Q: What does DD-RSH-CAM give for LaSc2Br3At6 [Cm]?
A: The computed band-gap energy is 2.38 eV.

Task: estimate the PET-MAD-S 1.6+D3(BJ) (machine-learned potential) result for YLiOS [P4/nmm].
Answer: Voigt–Reuss–Hill shear modulus 41.96 GPa, Hill-averaged Young's modulus 105.7 GPa, c11 179.1 GPa, c12 33.73 GPa, c13 30.84 GPa and c33 119.9 GPa

Task: estimate the DFT-LDA result for AlIn4CuSe8 [P-42m].
Answer: heat of formation -0.54 eV atom⁻¹

Q: What does BLYP give for AgPt3Pd [C2/c]?
A: The density of electronic states g(E) within roughly 0.2 eV on either side of the Fermi level is 1.477 states/eV per atom.

Task: estimate the r2SCAN meta-GGA result for LaAuS2 [Pmma].
Answer: cell length a 5.950 Å, b-axis lattice constant 5.862 Å, c lattice constant 5.840 Å, ρ_calc 6.521 g/cm3 and average nearest-neighbor distance 2.627 Å

Task: estimate the DFT (PBEsol) result for CuRuAl2 [Fm-3m].
Answer: c44 111.6 GPa, unscreened plasma energy averaged over polarisation directions 6.442 eV, directionally averaged resistivity–mean free path product 8.896 10⁻¹⁶ Ω m² and Poisson's ratio (Voigt–Reuss–Hill average) 0.354

Task: estimate the DFT (PBEsol) result for Cd2SnCs2Te4 [C2/m] (remark: without LO-TO splitting).
Answer: highest phonon wavenumber at q = 0 (without LO–TO splitting) 159 cm-1

Task: estimate the PET-OMat-S (machine-learned potential) result for ZnPd2Y3 [P4/mmm].
Answer: Voigt–Reuss–Hill shear modulus 29.29 GPa, Hill-averaged Young's modulus 77.81 GPa, c11 113.5 GPa, c12 57.14 GPa, c13 60.08 GPa and c33 98.96 GPa

Task: estimate the r2SCAN meta-GGA result for Rh5Ta3 [Cmmm] (ε_biax = -1.6% in the (001) plane).
Answer: volume per atom 15.0 A^3/atom

Q: What does SevenNet-0 (machine-learned potential) give for NiTi2B2 [Cmmm]?
A: The heat of formation is -0.83 eV atom⁻¹.

Q: What does r2SCAN meta-GGA give for CoHfP [P-62m] (in the NbCoP lattice) (remark: doubtful)?
A: The ab-plane electron-phonon resistivity at room temperature is 113.3 μΩ cm, the c-axis resistivity due to electron-phonon scattering at room temperature is 123.0 μΩ cm, the e-ph coupling constant is 0.369 and the 300 K electron mean free path is 2.590 nm.

Task: estimate the PET-MAD-S 1.6 (machine-learned potential) result for Ti2Ir2Rh3Pt [Fmmm].
Answer: volume per atom 14.2 A^3/atom